First-principles data

SrSi$_{2}$B$_{2}$O$_{8}$ (Pnma); HSE06, on the structure from r2SCAN+rVV10, of the electrons alone, at long wavelengths; n$_{HSE06}$: 1.621; HSE06 birefringence: 0.009; vs lab value: refractive index 1.632 (at 589 nm, greatest principal value)
MoCoP (P4/nmm); r2SCAN; ρ$_{calc}$: 8.47 g/cm3; energy relative to the most stable decomposition products: 83 meV per atom; cohesive energy (E$_{coh}$): 5.06 eV per atom; Fermi-level density of states: 0.53 per eV per atom
CaRhGeH (P4/nmm); PBE; ρ$_{calc}$: 5.50 g/cm3; energy relative to the most stable decomposition products: 21 meV per atom; cohesive energy (E$_{coh}$): 4.10 eV per atom; Fermi-level density of states: 0.21 per eV per atom
K$_{3}$ReNCl$_{5}$ (P1); HSE06; calculated bandgap energy: 2.1 eV
LaMgSi$_{2}$ (Cmmm); r2SCAN; ρ$_{calc}$: 4.20 g/cm3; cohesive energy (E$_{coh}$): 4.37 eV per atom; Fermi-level density of states: 0.215 per eV per atom
Sr$_{3}$O$_{2}$(O$_{2}$) (Cm); r2SCAN; V/N: 16 Å3/atom
Sr$_{2}$CaMgSn$_{2}$ (P$\bar{4}$m2); r2SCAN+rVV10; electron band mass: 0.62 m_0
LiAlO$_{2}$ (P4/nmm); r2SCAN+rVV10; net magnetic moment μ: 0.0 μB/atom
K2Pd2In (P4/nmm), wavelength: 633, thickness: 10; r2SCAN; polarization contrast in reflectance at 633 nm: 1 points; mean absorption cross section per unit volume of a small sphere in water at wavelengths from 400 to 700 nm: 68.1 μm² per μm³; mean absorption cross section per unit volume of a small sphere in water at wavelengths from 700 to 1350 nm: 12.4 μm² per μm³; imaginary part of the interband dielectric function averaged over 800–2500 nm: 9.5
HgTi(BO$_{3}$)$_{2}$ (R$\bar{3}$); r2SCAN+D4; V/N: 10 Å3/atom
PtSbAs (P2$_{1}$3); HSE06; calculated smallest direct gap: 0.78 eV
Zn$_{2}$Mo$_{3}$O$_{8}$ (P6$_{3}$mc); r2SCAN; ΔH$_{f}$: -2.0 eV per atom